crystal, system, functional, remark, ¹⁷O quadrupolar coupling constant C_Q [MHz], asymmetry parameter η of the electric field gradient tensor
amorphous InGaZnO4 (cooled at 3 K/ps), "O atom (of a hydroxyl; neighbours In at 2.19 Å (which has 6 O), In at 2.21 Å (6 O), In at 2.26 Å (6 O); H at 1.021 Å; 1.02 Å from the defect) at interstitial H (charge +1; as a hydroxyl; nearest metals Ga at 2.5 Å, Ga at 2.6 Å, In at 2.6 Å, In at 2.7 Å and In at 2.7 Å)", r²SCAN, such values missed their lab check; a learned potential made the glass, -2.76, 0.19